{"compound": "individual Pb atom on the (110) surface of Rh", "method": "PBEsol", "shortest distance to an Rh atom at the transition state of the lowest-barrier hop [angstrom]": 2.62, "transition-state height above the clean surface's topmost atom, for the lowest-barrier hop [angstrom]": 1.68, "Bader charge at the saddle point of the lowest-barrier hop [e]": 0.47, "magnitude of the adatom's Hirshfeld spin moment at the transition state of the lowest-barrier hop [μB]": 0.00}